Computed values

K2HfGe2O7 in C2/c, no. 15 by r2SCAN => calculated least direct gap 4.78 eV, calculated band gap with spin-orbit coupling 4.75 eV
C14H9CuN6S in Ama2, no. 40 by HSE06 => calculated least direct gap 1.40 eV, calculated band gap with spin-orbit coupling 1.40 eV